| Formula | Space group | Method | Electron effective mass [m_e] |
|---|---|---|---|
| AlGaSb2 | Pmn2_1, no. 31 | rev-vdW-DF2 | 0.14 |